Computed values

Compound	Symmetry	Case	Theory	Remark	Solute-induced change in volume ΔV per atom of lead, referenced to the pure matrix [Å³]
W	Im-3m	ordered alloy with Pb on 1 of 16 W sites, neutral W15Pb cell of symmetry Pm-3m	r²SCAN	good to about 1 Å³	5.7